We ran r²SCANh on Ag2WO4 (Pnn2) and found that its formation energy per atom is -1.40 eV/atom. Experiment gives Ag2WO4 (phase not stated) a formation enthalpy of -221.2 kcal/mol (298 K).

When WAl6Ca4O16 (I-43m) is calculated with revPBE+D3 (remark: D3 may have made this false), the formation energy per atom is -2.86 eV/atom.

When δ-YH2 is calculated with HSE06, the formation energy per atom is -0.79 eV/atom. Experiment gives it a formation enthalpy of -226 kJ/mol (from hydrogen-saturated metal and H2 gas, van't Hoff plot).

When AlTi4N3 (P63/mmc) is calculated with HSE06, the formation energy per atom is -1.57 eV/atom.